Relaxed structures from a DFT study of Cd on Si's site at the perfect screw dislocation in Si (Fd-3m)

They can include metastable forms and reference structures, such as a clean host or a free molecule. Learned potentials proposed many of the starting structures, and made any amorphous part.

The defect in the dipole's cell (CdSi575), relaxed in r2SCAN with forces of up to 0.13 eV/Å left:
576
Lattice="20.3435 -18.8596 1.9249 19.8426 18.8596 -1.9245 0 0 15.3992" pbc="T T T"
Si 28.89 9.816 -0.953
Si 13.279 8.967 -0.699
Si 26.658 9.066 -0.731
Si 13.277 6.611 -0.631
Si 15.498 9.775 -0.556
Si 24.408 13.008 -0.574
Si 17.763 5.876 -0.463
Si 24.444 5.918 -0.53
Si 19.982 6.682 -0.451
Si 19.971 9.038 -0.494
Si 22.193 9.843 -0.535
Si 15.493 12.135 -0.525
Si 22.185 12.201 -0.484
Si 17.713 12.935 -0.446
Si 17.793 3.521 -0.323
Si 17.688 15.29 -0.315
Si 19.901 16.104 -0.291
Si 13.57 -0.453 0.046
Si 15.736 0.362 -0.033
Si 39.041 0.386 0.008
Si 32.36 0.473 -0.002
Si 19.837 18.456 -0.046
Si 5.591 0.438 0.081
Si 24.644 -3.51 0.392
Si 13.502 -2.812 0.357
Si 5.483 2.782 0.357
Si 34.56 3.529 0.403
Si 26.869 -2.717 0.537
Si 11.316 -3.701 0.643
Si 28.866 0.57 0.557
Si 32.346 2.761 0.573
Si 7.716 3.504 0.607
Si 11.304 -6.02 0.719
Si 7.709 5.878 0.701
Si 29.135 -6.676 0.83
Si 30.018 6.673 0.851
Si 30.02 9.032 0.924
Si 9.052 -6.685 1.045
Si 9.924 6.647 1.047
Si 9.924 9.011 0.965
Si 31.35 -5.894 1.172
Si 31.319 -3.514 1.244
Si 27.771 5.993 1.171
Si 12.159 9.757 1.184
Si 25.544 9.849 1.237
Si 12.204 2.676 1.346
Si 27.752 3.662 1.26
Si 14.409 5.842 1.339
Si 25.541 12.214 1.301
Si 6.759 -2.666 1.378
Si 16.631 6.645 1.436
Si 23.325 6.704 1.403
Si 16.622 9.002 1.385
Si 23.317 9.062 1.373
Si 18.844 9.805 1.43
Si 14.37 12.921 1.386
Si 4.54 -3.488 1.5
Si 33.553 -2.78 1.513
Si 25.57 2.78 1.533
Si 14.426 3.484 1.488
Si 21.105 5.902 1.48
Si 18.833 12.161 1.472
Si 21.052 12.966 1.464
Si 10.285 -0.55 1.602
Si 18.918 2.735 1.635
Si 21.13 3.545 1.611
Si 21.022 15.32 1.603
Si 33.47 -0.43 1.837
Si 25.548 0.418 1.833
Si 16.784 -0.432 1.949
Si 23.367 -0.391 1.905
Si 2.187 0.414 1.906
Si 12.405 0.353 1.881
Si 18.991 0.384 1.896
Si 35.7 0.368 1.929
Si 6.674 -0.341 2.026
Si 19.151 -16.122 2.182
Si 21.364 -15.308 2.202
Si 21.277 -3.54 2.205
Si 16.832 -2.784 2.182
Si 21.344 -12.953 2.332
Si 19.09 -6.694 2.336
Si 21.307 -5.893 2.346
Si 14.619 -3.588 2.287
Si 23.489 -2.731 2.252
Si 35.659 2.713 2.277
Si 4.358 3.571 2.283
Si 16.898 -12.196 2.375
Si 23.563 -12.151 2.406
Si 16.883 -9.844 2.424
Si 23.563 -9.793 2.438
Si 19.102 -9.048 2.38
Si 14.63 -5.942 2.418
Si 14.679 -12.983 2.471
Si 25.787 -6.632 2.509
Si 10.151 -2.773 2.511
Si 12.413 -9.088 2.624
Si 25.783 -8.988 2.575
Si 12.415 -6.74 2.63
Si 28.04 -3.499 2.58
Si 31.163 3.531 2.594
Si 28.024 -5.869 2.697
Si 8.813 2.864 2.653
Si 31.154 5.884 2.716
Si 8.708 0.559 2.93
Si 28.89 9.832 2.903
Si 7.931 -5.866 3.036
Si 28.787 0.611 2.992
Si 11.059 5.845 3.039
Si 32.503 -6.75 3.093
Si 28.91 2.92 3.132
Si 26.659 9.077 3.141
Si 7.942 -3.498 3.155
Si 30.246 -2.764 3.21
Si 11.061 3.479 3.18
Si 13.285 6.627 3.224
Si 26.659 6.72 3.152
Si 13.279 8.987 3.155
Si 24.44 5.928 3.326
Si 15.501 9.781 3.293
Si 22.189 9.836 3.312
Si 15.493 12.14 3.321
Si 24.403 12.998 3.265
Si 34.692 -3.578 3.432
Si 17.756 5.869 3.385
Si 19.977 6.676 3.395
Si 19.967 9.033 3.354
Si 22.181 12.194 3.363
Si 17.713 12.939 3.404
Si 36.911 -2.782 3.549
Si 3.389 -2.72 3.482
Si 15.566 2.697 3.471
Si 17.782 3.512 3.522
Si 24.452 3.571 3.453
Si 17.687 15.296 3.535
Si 22.243 2.765 3.56
Si 19.9 16.106 3.562
Si 3.238 -0.38 3.818
Si 20.106 -0.404 3.846
Si 36.876 -0.428 3.796
Si 26.743 -0.343 3.757
Si 15.608 0.355 3.825
Si 22.298 0.414 3.813
Si 39.082 0.385 3.841
Si 19.84 18.456 3.829
Si 13.382 -0.459 3.928
Si 5.404 0.434 3.896
Si 32.506 0.375 3.884
Si 22.491 -16.096 4.1
Si 18.035 -15.34 4.144
Si 17.949 -3.568 4.123
Si 20.16 -2.754 4.1
Si 24.634 -3.491 4.24
Si 13.489 -2.803 4.206
Si 30.403 -0.56 4.182
Si 5.471 2.792 4.208
Si 18.009 -12.983 4.279
Si 24.685 -12.935 4.333
Si 20.229 -12.179 4.268
Si 20.221 -9.821 4.307
Si 22.443 -9.019 4.348
Si 15.755 -6.72 4.332
Si 22.436 -6.66 4.296
Si 17.973 -5.921 4.255
Si 34.523 3.497 4.262
Si 13.546 -12.223 4.444
Si 15.76 -9.075 4.366
Si 24.658 -5.854 4.39
Si 26.855 -2.676 4.361
Si 32.3 2.696 4.414
Si 26.909 -12.155 4.503
Si 13.541 -9.874 4.506
Si 26.909 -9.8 4.515
Si 11.256 -3.524 4.457
Si 7.656 3.681 4.492
Si 11.263 -5.899 4.555
Si 7.668 5.999 4.565
Si 29.146 -6.691 4.685
Si 30.014 6.675 4.704
Si 29.138 -9.05 4.76
Si 9.928 9.018 4.815
Si 30.017 9.033 4.774
Si 9.047 -6.665 4.903
Si 9.921 6.661 4.89
Si 31.398 -6.025 5.005
Si 27.791 5.926 5.045
Si 31.408 -3.704 5.073
Si 27.791 3.567 5.144
Si 12.161 9.76 5.055
Si 25.528 9.873 5.088
Si 6.766 -2.698 5.199
Si 12.215 2.647 5.225
Si 14.41 5.829 5.19
Si 16.623 9.001 5.235
Si 23.31 9.065 5.224
Si 25.526 12.227 5.155
Si 14.38 12.911 5.246
Si 4.544 -3.504 5.339
Si 14.436 3.467 5.344
Si 21.097 5.905 5.33
Si 16.631 6.641 5.288
Si 23.315 6.707 5.256
Si 18.846 9.805 5.28
Si 18.835 12.163 5.322
Si 21.057 12.969 5.314
Si 33.591 -2.807 5.375
Si 25.573 2.792 5.384
Si 8.687 0.528 5.452
Si 18.907 2.737 5.483
Si 21.118 3.55 5.462
Si 21.029 15.326 5.453
Si 6.566 -0.374 5.733
Si 33.662 -0.448 5.711
Si 18.974 0.385 5.723
Si 25.638 0.444 5.666
Si 16.783 -0.433 5.753
Si 23.429 -0.375 5.758
Si 2.2 0.412 5.805
Si 35.829 0.363 5.779
Si 12.303 0.322 5.876
Si 19.166 -16.124 6.029
Si 21.377 -15.315 6.049
Si 16.824 -2.783 6.024
Si 14.613 -3.591 6.133
Si 21.283 -3.533 6.058
Si 23.497 -2.719 6.107
Si 35.676 2.704 6.115
Si 4.357 3.57 6.139
Si 21.354 -12.959 6.181
Si 16.885 -12.207 6.228
Si 19.099 -9.05 6.233
Si 19.09 -6.694 6.189
Si 21.309 -5.889 6.197
Si 14.664 -13.006 6.331
Si 23.572 -12.158 6.256
Si 16.878 -9.851 6.277
Si 23.564 -9.802 6.287
Si 14.63 -5.944 6.26
Si 12.407 -9.079 6.449
Si 25.79 -9.022 6.417
Si 12.406 -6.724 6.434
Si 25.783 -6.66 6.352
Si 28.005 -3.515 6.397
Si 8.82 2.751 6.359
Si 31.122 3.492 6.449
Si 28.008 -5.88 6.538
Si 10.161 -2.882 6.505
Si 31.135 5.86 6.563
Si 30.366 -0.593 6.675
Si 10.267 -0.577 6.78
Si 28.887 9.825 6.752
Si 7.914 -5.861 6.896
Si 30.253 -2.904 6.917
Si 11.041 5.842 6.882
Si 32.509 -6.75 6.982
Si 7.912 -3.496 7.034
Si 11.029 3.474 7.002
Si 26.643 6.746 6.971
Si 13.282 8.96 7.005
Si 26.65 9.09 6.975
Si 28.902 2.787 7.058
Si 13.279 6.605 7.071
Si 15.499 9.773 7.146
Si 24.408 13.006 7.129
Si 17.764 5.876 7.238
Si 24.435 5.931 7.174
Si 19.971 9.038 7.208
Si 22.193 9.842 7.167
Si 15.494 12.132 7.181
Si 22.184 12.201 7.218
Si 34.709 -3.594 7.297
Si 3.405 -2.724 7.327
Si 15.584 2.705 7.333
Si 24.45 3.576 7.304
Si 19.983 6.681 7.251
Si 17.713 12.933 7.258
Si 36.919 -2.786 7.409
Si 22.238 2.768 7.405
Si 17.794 3.522 7.381
Si 17.685 15.289 7.394
Si 19.899 16.102 7.414
Si 32.395 0.32 7.585
Si 22.275 0.415 7.639
Si 13.574 -0.451 7.748
Si 3.363 -0.38 7.685
Si 20.073 -0.403 7.686
Si 26.629 -0.383 7.679
Si 36.895 -0.436 7.678
Si 15.741 0.364 7.67
Si 39.075 0.386 7.706
Si 19.834 18.453 7.667
Si 5.589 0.437 7.782
Si 20.152 -2.754 7.947
Si 28.734 0.557 7.89
Si 22.489 -16.094 7.962
Si 18.042 -15.338 7.987
Si 17.941 -3.564 7.97
Si 18.014 -12.984 8.126
Si 20.231 -12.18 8.113
Si 22.433 -6.668 8.144
Si 17.963 -5.92 8.104
Si 24.634 -3.512 8.086
Si 13.504 -2.809 8.059
Si 5.483 2.781 8.057
Si 34.523 3.471 8.094
Si 24.689 -12.935 8.193
Si 20.221 -9.825 8.155
Si 15.751 -9.079 8.216
Si 22.442 -9.024 8.195
Si 15.744 -6.722 8.183
Si 24.655 -5.87 8.234
Si 26.852 -2.705 8.219
Si 32.304 2.648 8.223
Si 13.525 -12.224 8.293
Si 11.317 -3.698 8.344
Si 7.716 3.503 8.306
Si 26.903 -12.137 8.401
Si 13.523 -9.86 8.352
Si 26.905 -9.787 8.392
Si 11.305 -6.016 8.42
Si 7.708 5.877 8.4
Si 29.142 -6.686 8.528
Si 29.141 -9.047 8.61
Si 30.014 6.676 8.553
Si 30.02 9.034 8.625
Si 9.052 -6.678 8.748
Si 9.923 6.645 8.746
Si 9.921 9.008 8.665
Si 31.369 -5.944 8.857
Si 31.368 -3.586 8.926
Si 27.754 3.693 8.949
Si 27.762 6.011 8.873
Si 12.157 9.751 8.887
Si 12.204 2.677 9.048
Si 14.409 5.843 9.044
Si 25.543 9.852 8.95
Si 25.541 12.216 9.007
Si 6.757 -2.666 9.079
Si 16.631 6.645 9.138
Si 23.325 6.707 9.112
Si 16.622 9.002 9.088
Si 23.316 9.065 9.077
Si 18.843 9.805 9.132
Si 14.365 12.914 9.094
Si 4.538 -3.49 9.202
Si 33.581 -2.808 9.221
Si 25.573 2.79 9.229
Si 14.426 3.485 9.191
Si 21.106 5.903 9.186
Si 18.831 12.161 9.176
Si 21.05 12.966 9.167
Si 10.285 -0.548 9.302
Si 18.921 2.736 9.34
Si 21.133 3.546 9.321
Si 21.02 15.32 9.308
Si 33.525 -0.457 9.5
Si 25.499 0.429 9.534
Si 23.335 -0.385 9.614
Si 2.185 0.411 9.614
Si 12.406 0.354 9.582
Si 18.994 0.386 9.61
Si 35.732 0.359 9.599
Si 16.786 -0.431 9.657
Si 6.672 -0.341 9.728
Si 19.16 -16.122 9.882
Si 21.369 -15.308 9.901
Si 21.276 -3.543 9.904
Si 16.833 -2.784 9.884
Si 23.485 -2.729 9.949
Si 21.347 -12.954 10.032
Si 19.085 -6.702 10.035
Si 21.302 -5.897 10.044
Si 14.62 -3.587 9.989
Si 35.659 2.702 9.965
Si 4.357 3.569 9.983
Si 16.88 -12.22 10.074
Si 23.565 -12.153 10.105
Si 16.873 -9.861 10.123
Si 23.562 -9.796 10.136
Si 19.094 -9.058 10.079
Si 14.631 -5.941 10.119
Si 14.657 -13.024 10.167
Si 25.784 -6.64 10.203
Si 10.151 -2.771 10.211
Si 12.413 -9.086 10.325
Si 25.781 -8.993 10.272
Si 12.416 -6.738 10.331
Si 28.03 -3.513 10.251
Si 28.787 0.568 10.349
Si 31.158 3.485 10.264
Si 28.019 -5.877 10.387
Si 8.811 2.865 10.354
Si 31.154 5.85 10.401
Si 8.707 0.56 10.63
Si 28.892 9.83 10.605
Si 7.93 -5.863 10.739
Si 11.057 5.847 10.74
Si 32.499 -6.759 10.801
Si 30.254 -2.821 10.826
Si 28.919 2.852 10.773
Si 7.942 -3.495 10.856
Si 11.059 3.48 10.881
Si 13.282 6.632 10.928
Si 26.67 6.706 10.868
Si 13.273 8.994 10.863
Si 26.665 9.067 10.852
Si 24.446 5.926 11.032
Si 15.498 9.781 10.996
Si 22.189 9.837 11.016
Si 15.487 12.138 11.029
Si 24.404 12.999 10.969
Si 17.756 5.869 11.087
Si 19.977 6.676 11.098
Si 19.968 9.033 11.056
Si 22.182 12.194 11.065
Si 17.707 12.941 11.108
Si 34.681 -3.587 11.159
Si 3.387 -2.721 11.185
Si 15.566 2.697 11.173
Si 17.783 3.512 11.226
Si 24.471 3.57 11.16
Si 17.679 15.298 11.242
Si 36.898 -2.786 11.259
Si 22.259 2.763 11.266
Si 19.893 16.106 11.266
Si 26.801 -0.35 11.386
Si 30.401 -0.575 11.494
Si 3.236 -0.381 11.525
Si 36.836 -0.433 11.509
Si 15.608 0.355 11.529
Si 22.316 0.413 11.54
Si 32.507 0.36 11.51
Si 19.821 18.456 11.535
Si 13.382 -0.459 11.63
Si 20.119 -0.402 11.563
Si 5.402 0.434 11.6
Si 39.053 0.379 11.551
Si 22.49 -16.098 11.802
Si 18.031 -15.345 11.839
Si 17.954 -3.569 11.824
Si 20.166 -2.755 11.802
Si 24.64 -3.497 11.928
Si 13.489 -2.803 11.907
Si 5.47 2.792 11.909
Si 18.006 -12.989 11.976
Si 24.684 -12.938 12.033
Si 20.226 -12.182 11.965
Si 20.218 -9.825 12.006
Si 22.439 -9.023 12.046
Si 15.755 -6.725 12.031
Si 22.433 -6.664 11.992
Si 17.974 -5.924 11.954
Si 26.861 -2.683 12.041
Si 34.519 3.488 11.951
Si 13.539 -12.238 12.137
Si 15.757 -9.081 12.064
Si 24.655 -5.861 12.084
Si 32.302 2.675 12.095
Si 26.907 -12.158 12.202
Si 13.539 -9.885 12.202
Si 26.905 -9.804 12.214
Si 11.257 -3.524 12.157
Si 7.655 3.682 12.193
Si 11.264 -5.899 12.255
Si 7.667 6.001 12.266
Si 29.135 -6.693 12.382
Si 30.025 6.653 12.393
Si 29.133 -9.051 12.458
Si 9.924 9.025 12.516
Si 30.02 9.017 12.468
Si 9.048 -6.666 12.604
Si 9.92 6.666 12.591
Si 31.382 -6.01 12.7
Si 27.821 5.86 12.743
Si 31.355 -3.685 12.772
Si 27.844 3.471 12.846
Si 12.151 9.783 12.76
Si 25.531 9.868 12.792
Si 6.767 -2.697 12.9
Si 12.213 2.647 12.925
Si 14.408 5.83 12.89
Si 16.622 9.001 12.935
Si 23.313 9.062 12.925
Si 25.529 12.223 12.856
Si 14.368 12.919 12.947
Si 4.545 -3.504 13.041
Si 14.433 3.468 13.044
Si 21.1 5.904 13.032
Si 16.63 6.641 12.988
Si 23.319 6.704 12.958
Si 18.845 9.805 12.979
Si 18.835 12.163 13.02
Si 21.056 12.97 13.013
Si 33.542 -2.806 13.09
Si 25.604 2.774 13.086
Si 8.687 0.529 13.152
Si 18.913 2.735 13.183
Si 21.125 3.549 13.163
Si 21.03 15.327 13.151
Si 6.568 -0.373 13.433
Si 33.54 -0.446 13.433
Si 18.977 0.384 13.43
Si 25.761 0.432 13.361
Si 16.785 -0.435 13.456
Si 23.513 -0.377 13.466
Si 2.187 0.411 13.508
Si 35.746 0.357 13.495
Si 12.3 0.322 13.575
Si 19.156 -16.13 13.728
Si 21.369 -15.323 13.748
Si 16.826 -2.785 13.723
Si 14.614 -3.593 13.832
Si 21.297 -3.53 13.758
Si 23.518 -2.721 13.806
Si 35.662 2.706 13.815
Si 4.354 3.569 13.84
Si 21.346 -12.968 13.879
Si 16.883 -12.21 13.925
Si 19.099 -9.05 13.931
Si 19.094 -6.693 13.889
Si 21.315 -5.887 13.896
Si 14.662 -13.013 14.025
Si 23.563 -12.17 13.955
Si 16.877 -9.853 13.975
Si 23.551 -9.817 13.986
Si 25.757 -6.693 14.047
Si 14.63 -5.947 13.959
Si 12.407 -9.086 14.145
Si 25.774 -9.045 14.117
Si 12.406 -6.729 14.131
Si 27.956 -3.576 14.087
Cd 30.225 -0.473 14.053
Si 8.82 2.752 14.059
Si 31.154 3.484 14.149
Si 27.969 -5.921 14.238
Si 10.161 -2.883 14.204
Si 31.143 5.854 14.259
Si 10.265 -0.578 14.48
Si 7.914 -5.862 14.595
Si 30.148 -2.954 14.612
Si 11.04 5.844 14.581
Si 32.487 -6.718 14.689
Si 7.913 -3.497 14.733
Si 11.029 3.476 14.701
Si 26.661 6.713 14.659
Si 28.967 2.721 14.805
Si 34.685 -3.585 14.998
Si 3.406 -2.721 15.026
Si 15.582 2.703 15.029
Si 24.463 3.562 14.998
Si 36.899 -2.782 15.112
Si 22.248 2.762 15.102
Si 22.311 0.408 15.328
Si 3.365 -0.378 15.381
Si 20.096 -0.404 15.381
Si 26.788 -0.384 15.412
Si 36.843 -0.432 15.386
Si 20.159 -2.754 15.644
Si 22.484 -16.095 15.662
Si 18.033 -15.342 15.686
Si 17.945 -3.563 15.668
Si 18.01 -12.985 15.824
Si 20.228 -12.182 15.811
Si 22.435 -6.666 15.846
Si 17.967 -5.919 15.803
Si 24.686 -12.935 15.893
Si 20.221 -9.825 15.854
Si 15.753 -9.077 15.915
Si 22.441 -9.024 15.895
Si 15.746 -6.721 15.881
Si 24.659 -5.872 15.935
Si 13.531 -12.222 15.99
Si 13.524 -9.859 16.049
Si 26.902 -12.136 16.103
Si 26.904 -9.786 16.093
Si 29.14 -9.04 16.314
